Simulation summary

| Compound | System | Functional | Remark | Result |
|---|---|---|---|---|
| loss of one F atom from adsorbed SiHF2 to the surface, forming SiHF* and F*, on Si-terminated MoSi2(112) in the tetragonal phase | - | r²SCAN+rVV10//rev-vdW-DF2 | not checked against measurements | reaction energy with each species adsorbed separately -0.28 eV |
| transfer of the cyclic CCHCHCHCH ligand from adsorbed Ru(cyclo[CCHCHCHCH])(C2H5)(CO)2 to the Ru(10-15) surface, giving Ru(C2H5)(CO)2* and cyclo[CCHCHCHCH]* | - | optB88-vdW//rev-vdW-DF2 | this method puts whole depositions too far uphill | reaction energy with each species adsorbed separately -0.72 eV |
| amorphous SiO2 of low density | reaction Si-O + H2O → Si-OH + H-O of one molecule with one Si-O bond, at one 1.63 Å bond picked for a low transition state, with the attacked Si bonded to 4 O, and the leaving O to 2 Si at an angle of 125° to the bond | rev-vdW-DF2 on r²SCAN+rVV10 geometries | the same calculation in r2SCAN+rVV10 missed its lab check on reaction energies; the glass is a bond-switching model | energy of the product minus that of the free molecule plus the empty glass -0.25 eV |
| the reaction MoO2(HCl)(NH)* → MoO2(NH)* + HCl* on Mo/N-terminated β-Mo2N(001) | - | optB88-vdW//rev-vdW-DF2 | this method puts whole depositions too far uphill | reaction energy with each species adsorbed separately -0.12 eV |
| reaction W((CH3)3CN)* → W* + (CH3)3CN* on Si-terminated tetragonal WSi2(112) | - | r²SCAN+rVV10//rev-vdW-DF2 | this method puts whole depositions too far uphill | reaction energy with each species adsorbed separately 0.94 eV |
| SiO2 (amorphous, Si:OH = 6:1, model formula Si36O75H6) | reaction Si-O + HCl → Si-Cl + H-O of one molecule with one Si-O bond, mean over 3 typical bonds | rev-vdW-DF2 on r²SCAN+rVV10 geometries | the same calculation in r2SCAN+rVV10 missed its lab check on reaction energies; the glass is a bond-switching model; at some sites the attacked bond doesn't fully break; at some sites it includes a lasting rearrangement of the glass | energy of the product minus that of the free molecule plus the empty glass 0.66 eV |
| cyclo[C(CH3)N(CH3)SiHN(CH3)]* + * → cyclo[C(CH3)N(CH3)SiN(CH3)]* + H* over Ir(111) | - | optB88-vdW//rev-vdW-DF2 | not checked against measurements | reaction energy with each species adsorbed separately 0.30 eV |
| the reaction HI* → H* + I* on Si-terminated TaSi2(10-12) | - | RPBE//rev-vdW-DF2 | not checked against measurements; the surface itself rearranges | reaction energy with each species adsorbed separately -1.26 eV |
| H-passivated Si(001)-(2×1) | reaction H* + H* → H2(g) (recombinative desorption) at the two atoms of one dimer (Si-H and Sn-H), 2.36 nm² cell | rev-vdW-DF2//r²SCAN+rVV10 | not checked against measurements; the surface rearranged as it relaxed | reaction energy to the separated products 1.17 eV; ΔE_rxn (adsorbed products, before desorption) 1.10 eV; desorption energy E_des (gaseous product) 0.07 eV |
| clean (100)-oriented TiN surface | reaction [C4H9S]* + ZrCl4 → Cl* + [C4H9S]ZrCl3 at a full inhibitor layer of butanethiol (bound by BuSH → C4H9S* + ½ H2; 5.6 per nm²), 1.78 nm² cell | rev-vdW-DF2//r²SCAN+rVV10 | not checked against measurements; in the adsorbed product the ligand only bridges to the surface; other bonds change too; the reference layer relaxed to a lower form | E(adsorbed products) − E(separated reactants) 0.97 eV |
| dissociation of adsorbed NO into adsorbed N and O on W(110) | - | optB88-vdW//rev-vdW-DF2 | not checked against measurements | reaction energy with each species adsorbed separately -3.41 eV |
| the reaction Ti(CH3CH(CH3)O)* → Ti* + CH3CH(CH3)O* on Al-terminated Al3Ti(110) | - | r²SCAN+rVV10//rev-vdW-DF2 | this method puts whole depositions too far uphill | reaction energy with each species adsorbed separately 0.70 eV |